Compound & Space group & Case & Method & Remark & Conduction band minimum below the vacuum level [eV] \\
\hline
Se1 Te1 & P2₁2₁2₁ & (0 1 0) face, 6.6 Å thick & PBEsol & - & 4.2 \\
F4 Hg1 Na2 & C2/m & (0 0 1) face, 10.2 Å thick & r2SCAN & - & 3.9 \\
Ag1 Cl5 K4 & I4 & (1 0 0) face, 19.1 Å thick & PBEsol & doubtful: this method may have relaxed the cell to another structure than the given one & 2.0 \\
SrZnAsF & - & (100) film, about 8 Å thick & HSEsol & - & 2.3 \\
Bi2 Mg6 N1 & Fm3̄m & (1 1 1) face, 10.4 Å thick & mTASK & - & 2.3 \\
Hf1 In2 O5 & Cmcm & (0 0 1) face, 16.1 Å thick & HSE06 & - & 3.2 \\
ScInN2 & P3m1 & (11-20) surface, 3.6 Å film & N12 & - & 2.8 \\
Au1 Cl6 Cu1 Rb2 & I4/mmm & (1 0 0) face, 14.0 Å thick & r2SCAN+D3(BJ) & - & 5.5 \\
MgCdZnTe3 & Imm2 & (010) surface, 8.9 Å film & r2SCAN & - & 3.4 \\
Ru1 Se2 & C2/m & sheet, 1-layer & SG4 & - & 4.2 \\
Br1 Cs1 F2 Sn1 & Cm & (0 1 0) face, 10.7 Å thick & BEEF-vdW & - & 2.5 \\
S3 Sc2 & R3̄c & (101̄0) face, 7.4 Å thick & EV93 & - & 4.1 \\